Computed values

At the HSE06 on r2SCAN+rVV10 geometries level, an O-site vacancy at the (010)-plane 180° domain wall in Pca2₁ orthorhombic HfO₂ (with the tetragonal pattern kept and the polar layers in register, at -1% biaxial strain across the polar axis, charge +2, defect at (0.25, 0.75, 0.25) of the non-polar parent's cell, 3-fold O site, one defect per 53 Å² of wall) (remark: not checked against measurements; the wall slides freely from some places; the wall is held partway through a step, so it depends on the defects' spacing; uncorrected for its images' field, which can attract the wall) shows an E_bind (defect–wall, positive when attractive) of 0.578 eV.
According to r2SCAN+rVV10//rev-vdW-DF2, Ru(tmm)(CO)3 adsorbed on Ru(0001) precovered with 10.1 O per nm² (1.59 nm² cell, tmm: trimethylenemethane) (remark: the same calculation in rev-vdW-DF2 missed its lab check on clean surfaces) has an E_ads (negative if bound) of -2.04 eV.
At the r2SCAN level, thallium-doped InAs (F-43m) with a dopant concentration of 5.6×10²⁰ atoms/cm³ (3.12% of the indium replaced) (periodic impurity array (q = 0), undoped r2SCAN+rVV10 latt. params., w/o SOC) (remark: not checked against measurements) shows a conduction band velocity normalized to the undoped band's at the level one electron per dopant would reach (corrected for the dopant array's band folding) of 0.99, a retained spectral weight (unfolded conduction band, at the level for 1 electron/dopant) of 93 %, a Tl-derived fraction of the conduction band (CB) at the nominal Fermi level for one electron per impurity of 4.5 % and a contribution of the replaced host atom to the conduction band before doping, at the Fermi level for one electron per dopant of 2.0 %.
According to BEEF-vdW on rescaled rev-vdW-DF2 geometries, Ta placed in a single Ti vacancy 4.2 Å below the γ-TiAl(110) surface with Al termination (indexing convention: 4 atoms per unit cell) (remark: the same calculation in rev-vdW-DF2 missed its lab check on pure metals) has a substitution energy of Ta for Ti relative to bulk Ta and bulk Ti of 0.31 eV.